Simulation summary

1. rutile TiO₂ supercell (8 formula units) with 3 Sn substituting for Ti, one quasi-random cell, stress-free, space group Imm2: DFT-LDA (remark: not checked against measurements; functionals give different space groups) calculated E_g 1.83 eV